Simulation summary

crystal	symmetry	functional	remark	highest phonon wavenumber at q = 0 (without LO–TO splitting) [cm⁻¹]	lab value
BiAsO3	P21/c	r2SCAN	without LO-TO splitting	759	-
Fe2LiKCs4F12	R-3m	r2SCAN+U	without LO-TO splitting	565	-
Sb3O4Cl	P2/c	r2SCAN	without LO-TO splitting	754	-
zirconium trisulphide	P21/m	r2SCAN+rVV10	without LO-TO splitting	538	highest zone-centre phonon 530 cm⁻¹ (ZrSe3 type, Ag mode, S-S pair stretch, Raman)
BeCdTe2	P-4m2	r2SCAN+rVV10	without LO-TO splitting	445	-
FePO4·2H2O	P21/c	r2SCAN+U	without LO-TO splitting	3530	-
base-centered orthorhombic (BCO) titanium nickelide	-	r2SCAN	without LO-TO splitting	256	-
Ba3Al2S6	C2/c	r2SCAN+rVV10	without LO-TO splitting	485	-